| compound | case | method | remark | molecular adsorption energy (negative if bound) [eV] |
|---|---|---|---|---|
| a-HfO₂ (6.7 OH/nm²) | diethylzinc adsorbed on a full inhibitor layer of aniline (bound by aniline + OH* → C6H6N* + H2O; 4.2 per nm²), less one molecule per cell,, supercell area of 1.19 nm² | optB88-vdW//r2SCAN+rVV10 | not checked against measurements; one patch of a glass that a learned potential made | -0.82 |
| bare W(110) slab | bis(cyclopentadienyl)dihydridomolybdenum adsorbed on a full inhibitor layer of aniline (bound by aniline → C6H6N* + ½ H2; 2.7 per nm²), supercell area of 1.48 nm² | optB88-vdW//r2SCAN+rVV10 | not checked against measurements | -1.00 |
| clean (100) surface of TiN | bis(ethylcyclopentadienyl)ruthenium adsorbed on a full inhibitor layer of 1,2-ethanedithiol (bound by ethanedithiol → C2H5S2* + ½ H2; 3.4 per nm²), supercell area of 1.78 nm² | rev-vdW-DF2//r2SCAN+rVV10 | not checked against measurements; the reference layer relaxed to a lower form | -0.79 |
| bare Ru(0001) slab | HfCl4 adsorbed on a full inhibitor layer of ethanol (bound by EtOH → C2H5O* + ½ H2; 5.7 per nm²), supercell area of 1.57 nm² | optB88-vdW//r2SCAN+rVV10 | not checked against measurements; it binds more strongly between the inhibitors | -0.47 |